DFT results

Formula, Symmetry, Method, Remark, Mean electron mass [electron masses]
Al3PAs2, "I-4m2, No. 119", r²SCAN+D3(BJ), doubtful, 0.32